Calculated properties

crystal; space group; case; functional; result
tetragonal UCuAs2; P4/nmm, no. 129; (001) in-plane biaxial strain of +1.5%, no out-of-plane cell relaxation; r2SCAN; "density of states N(E) averaged over approximately EF ± 0.2 eV 0.712 states/eV per atom; spin polarization around the Fermi energy 81.05 %; strain energy per atom 6.569 meV atom⁻¹; mean in-plane normal stress in the tension-positive convention 3.510 GPa"
tetragonal HfMn2P2; I4/mmm, no. 139; -; PBEsol; density of states N(E) averaged over approximately EF ± 0.2 eV 0.712 states/eV per atom